DFT results

When a free-standing (100) film of 6 cation layers cut from non-polar orthorhombic (Pbcn) HfO2 (indexed on a 4.9 × 5.7 × 5.2 Å cell, at +3% biaxial strain, bare) is calculated with r²SCAN on r²SCAN+rVV10 geometries (remark: not checked against measurements), the specific surface energy (mean of both faces, relative to the equally strained crystal) is 1.8 J m⁻², the E_rel (ref. bulk m-phase, P21/c, at zero strain) is 721.2 meV per cation, the bulk energy change from the unstrained monoclinic (P21/c) phase to the parent crystal at the slab's strain is 122.5 meV per cation and the absolute difference in E_vac between the top and bottom surfaces is 0.00 eV.